Ni, substitutional antimony impurity
functional: PBEsol
m$_{loc}$ (solute): 0.0 μB
change in total magnetic moment due to the defect: -3.4 μB